DFT results

| formula | system | method | remark | result |
|---|---|---|---|---|
| pristine C54-TiSi2(001) | reaction Ru(acac)2(CO)2 → Ru(acac)(CO)2* + acac* (with further changes of bonds; Ru(acac)2(CO)2 = bis(acetylacetonato)dicarbonylruthenium), 1.57 nm² of surface per supercell | RPBE//r2SCAN+rVV10 | not checked against measurements; other bonds change too; the slab has a lower form | E(adsorbed products) − E(separated reactants) -1.08 eV |
| α-cristobalite SiO2(101) with single silanols (one OH per surface Si) at 4.9 per nm² | reaction O-SiH(NMe2)2* → O-SiH2(NMe2)* + MeN=CH2 (β-hydride elimination; following O-H* + SiH(NMe2)3 → O-SiH(NMe2)2* + HNMe2; the grafted Si is bonded to one O of the surface), slab model with a 1.63 nm² lateral cell | ωB97M-V//r2SCAN+rVV10 with a CCSD(T) cluster correction | not checked against measurements | energy change of reaction, final state = separated products 2.18 eV; reaction energy to the adsorbed products, before desorption 1.57 eV; desorption energy of the gas-phase product 0.61 eV |
| β-Si3N4(0001) with 6.0 OH/nm² and 6.0 NH/nm² | reaction OH* + BuSH → SBu* + H2O (BuSH = butanethiol), 1.50 nm² of surface per supercell | rev-vdW-DF2//r2SCAN+rVV10 | not checked against measurements; the slab has a lower form | E(adsorbed products) − E(separated reactants) 0.32 eV; reaction energy from the separated reactants to the separated products 0.76 eV; overall energy change from isolated reactants to isolated products (with annealing of the surface) 0.33 eV; E_des of the gaseous product 0.44 eV |
| Si(111), with one H on each top Si atom | etch step (*Si)SiI3 → *SiI + SiI2(g) (SiI2 leaving), 1.15 nm² cell | r2SCAN+rVV10 | this method missed its lab check on desorption | ΔE for the reaction giving separated products 1.57 eV |
| the reaction MoCp2* + O* → Mo(Cp)* + cyclo[CH(O)CHCHCHCH]* on Mo(111) | - | RPBE//rev-vdW-DF2 | this method puts whole depositions too far uphill | reaction energy E_rxn, non-interacting separate adsorbates 0.14 eV |
| Hf(NH)I2* dissociation to HfNI2* + H* on the HfN(100) surface exposing both Hf and N | - | r2SCAN+rVV10//rev-vdW-DF2 | this method puts whole depositions too far uphill; the program warned about an electronic state | reaction energy E_rxn, non-interacting separate adsorbates -0.02 eV |
| H loss from Ta(NH)F2* to give TaNF2* and H* on the N-terminated (10-11) facet of epsilon-TaN | - | rev-vdW-DF2 | this method puts whole depositions too far uphill | reaction energy E_rxn, non-interacting separate adsorbates -0.87 eV |
| cyclo[CH2CH2CH2CH2CH]* → cyclo[CH2CH2CH2CHCH]* + H* on the Si-terminated (110) surface of Mo3Si | - | rev-vdW-DF2 | not checked against measurements | reaction energy E_rxn, non-interacting separate adsorbates 0.67 eV |
| the reaction HCO* → CH* + O* on Si-terminated NbSi2(10-12) | - | rev-vdW-DF2 | not checked against measurements; the surface itself rearranges | reaction energy E_rxn, non-interacting separate adsorbates -1.84 eV |
| clean Ru(0001) surface | reaction [CH3S]* + Ru(tmm)(CO)3 → [CH3S]Ru(tmm)(CO)2* + CO (Ru(tmm)(CO)3 = tricarbonyl(trimethylenemethane)ruthenium) at a full inhibitor layer of methanethiol (bound by MeSH → CH3S* + ½ H2; 6.3 per nm²), 1.57 nm² of surface per supercell | optB88-vdW//r2SCAN+rVV10 | not checked against measurements; the separated products may be too high | reaction energy from the separated reactants to the separated products 1.38 eV |
| the reaction Ti(NH2)Cl3* → Ti(HCl)(NH)Cl2* on N/Ti-terminated TiN(100) | - | optB88-vdW//rev-vdW-DF2 | this method puts whole depositions too far uphill | reaction energy E_rxn, non-interacting separate adsorbates 2.46 eV |
| bare Cu(111) | reaction RuO4 → RuO3* + O* at a full inhibitor layer of diethyl sulfide (bound by Et2S → C4H9S* + ½ H2; 2.7 per nm²), 1.48 nm² cell | optB88-vdW//r2SCAN+rVV10 | not checked against measurements; the inhibitors move aside, over an unknown barrier | E(adsorbed products) − E(separated reactants) -2.15 eV |
| the reaction Al(CH3)F* → Al(CH3)* + F* on Rh(111) | - | r2SCAN+rVV10//rev-vdW-DF2 | this method puts whole depositions too far uphill; the slab's lower magnetic state isn't used | reaction energy E_rxn, non-interacting separate adsorbates 1.36 eV |
| H transfer to the surface, AlH2(N(CH3)3)* → AlH(N(CH3)3)* + H*, on Al/Co-terminated CoAl(110) | - | r2SCAN+rVV10//rev-vdW-DF2 | this method puts whole depositions too far uphill; the slab's lower magnetic state isn't used | reaction energy E_rxn, non-interacting separate adsorbates -0.39 eV |
| RuAl(110) with 4.0 Cl per nm² on its terrace | etch step *AlCl + *Cl → AlCl2(g) (the Al is an adatom, and takes Cl from the terrace), periodic surface cell, 1.00 nm² in area | r2SCAN+rVV10 | not checked against measurements; r2SCAN+rVV10's magnetism here may be an artefact | reaction energy to the adsorbed products, before desorption 0.26 eV; ΔE_rxn with the product adsorbed in its lowest-energy form found 0.16 eV |
| dissociation of adsorbed CH3CH(CH3)CH3 into adsorbed CH3C(CH3)CH3 and H on Mo/N-terminated β-Mo2N(001) | - | optB88-vdW//rev-vdW-DF2 | not checked against measurements | reaction energy E_rxn, non-interacting separate adsorbates 0.03 eV |